Crystal	Functional	dTS(C-H), breaking bond [Å]	Forming H-O bond distance at the TS [Å]	TS imaginary mode frequency with a frozen slab (absolute value) [cm-1]	net atomic Bader charges summed over the adsorbate in the transition state [e]	Change in forward activation energy on including zero-point energy [eV]
CH₃C(C)C(CH)(CH₃)O* + O* -> CH₃C(C)C(C)(CH₃)O* + OH* on Ru (0001)	rev-vdW-DF2	1.50	1.31	1571	-1.95	-0.12
the reaction CH2CHO* + O* → CH2CO* + OH* on Mo(110)	rev-vdW-DF2	1.57	1.28	1531	-1.89	-0.13